Computed values

Within DFT-LDA, ScNbO4 (No. 88) (remark: doubtful: it includes the strain energy of another functional's geometry) is found to have a formation energy of -3.48 eV/atom. InBr2Cl (No. 5) was studied in HSE06+D3, where its highest phonon frequency at q = 0 for the cell used in the calculation equals 257.7 cm⁻¹ and its mixing energy relative to InCl3 and InBr3 in the C2/m structure equals 2.400 meV atom⁻¹. Cs2Hg3Zr2S8 (No. 2) was studied in r²SCAN, where its calculated VBM–CBM gap equals 2.43 eV. Within PET-OMat-S (machine-learned potential), Sc3NiGa3Si2 (No. 189) is found to have a bulk modulus of 96 GPa. Sc2GeSb (No. 166) was studied in r²SCAN, where its crystallographic density Dx equals 5.104 g/cm^3, its average distance from each atom to its closest neighbor equals 2.812 Å, its lattice parameter a equals 3.943 Å, its c lattice constant equals 20.61 Å and its average of the 6 shortest interatomic distances from the Ge site equals 2.771 Å. Within GGA-PBEsol, Sr3InO (No. 221) (biaxially strained by -1% in the (001) plane) is found to have a density of states within about 0.2 eV of the Fermi energy of 0.965 states/eV per atom, a polarization-averaged intraband plasma energy of 2.810 eV, a basal-plane Drude plasma energy ħω_p of 2.876 eV, a Drude plasma energy ħω_p along the c axis of 2.674 eV, a ρ × λ (directional average) of 22.28 10⁻¹⁶ Ω m² and a basal-plane ρλ of 21.08 10⁻¹⁶ Ω m². Within AM05, Ti3NbC2 (No. 166) is found to have a density of states within about 0.4 eV of the Fermi energy of 0.666 states/eV per atom. Within GGA-PBEsol, Zr3Ga (No. 221) (in the Zr3Sn lattice) is found to have a density of states within about 0.2 eV of the Fermi energy of 0.784 states/eV per atom, a ⟨vF⟩ of 3.332 10⁵ m/s, a polarization-averaged intraband plasma energy of 3.776 eV and a ρ × λ (directional average) of 14.28 10⁻¹⁶ Ω m².